When a neutral Ag antisite on the Ga site in Ag2GaAlSe4 (I-4, no. 82) (32 atoms per supercell) is calculated with PBEsol, the computed widest gap in the density of states around E_F is 0.570 eV and the computed ε(lowest unoccupied) − ε(highest occupied) is 0.000 eV.
When BiSb3S2Se2Te2 (Cm) is calculated with SevenNet-0 (machine-learned potential) (remark: doubtful: it includes the strain energy of another functional's geometry), the E_mix (ref. Sb2SSeTe and Bi2SSeTe, both C2/m) is -0.946 meV/atom.